Simulation summary

Formula, Case, Functional, Longest C–O bond in the adsorbed species [Å], Carbon–hydrogen bond length in the adsorbate [Å]
MoO2(acac)2 on Mo(321) bearing 7.8 H per square nanometre, "1.67 nm² cell, acac: acetylacetonate", rev-vdW-DF2, 1.40, 1.15